Calculated properties

transition-state theory on r2SCAN+rVV10 gives the reaction Ru(C6H6)(chd) → Ru(C6H6)* + chd (Ru(C6H6)(chd) = (benzene)(1,3-cyclohexadiene)ruthenium) on model native oxide of Cu: Cu2O(100), bridging OH coverage 5.6 per nm² (1.43 nm² cell, gas at 10 Pa) (remark: this method missed its lab check on sticking probabilities; a lower path may exist; from a constrained structure, not a true saddle; with estimated vibrations) a log10 of the pre-exponential factor for the reaction from the adsorbed state in s⁻¹ at 250 °C of 11.6 and a log k (base 10, k in s⁻¹) for the surface reaction from the adsorbed state at 250 °C of -15.0.
r2SCAN with semicore states gives an In atom (bonded to 6 O at 2.10 to 2.60 Å) in amorphous InGaZnO_x (In/Ga/Zn molar ratio 2/1/1) (defect-free, quenched sample 7) (remark: such values missed their lab check, which had only other elements; a learned potential made the glass) a ¹¹⁵In quadrupolar coupling constant C_Q of 153 MHz.